DFT results

| Formula | System | Theory | Remark | Result |
|---|---|---|---|---|
| gaseous SiMe3(StBu) | name: (tert-butanethiolato)trimethylsilane | ωB97M-V//ωB97X-D3(BJ) | - | sulfur 3p content of the orbital containing the added electron in the fragmented negative ion 76 %; carbon 2p content of the orbital containing the added electron in the fragmented negative ion 16 %; excess-electron orbital RMS radius, dissociated anion 2.1 angstrom |
| gaseous nBuSH | name: 1-butanethiol | ωB97M-V//ωB97X-D3(BJ) | the ion is at best metastable | sulfur 3p content of the orbital containing the added electron in the fragmented negative ion 94 %; excess-electron orbital RMS radius, dissociated anion 1.6 angstrom |
| gaseous AlCl3(SMe2) | name: trichloro(dimethyl sulfide)aluminium | ωB97M-V//ωB97X-D3(BJ) | - | sulfur 3p content of the orbital containing the added electron in the fragmented negative ion 87 %; hydrogen 1s content of the orbital containing the added electron in the fragmented negative ion 5 %; chlorine 3p content of the orbital containing the added electron in the fragmented negative ion 4 %; excess-electron orbital RMS radius, dissociated anion 1.6 angstrom |
| gaseous ZrF4(SMe2) | name: (dimethyl sulfide)tetrafluorozirconium | ωB97M-V//ωB97X-D3(BJ) | - | sulfur 3p content of the orbital containing the added electron in the fragmented negative ion 75 %; carbon 2p content of the orbital containing the added electron in the fragmented negative ion 16 %; hydrogen 1s content of the orbital containing the added electron in the fragmented negative ion 4 %; excess-electron orbital RMS radius, dissociated anion 1.9 angstrom |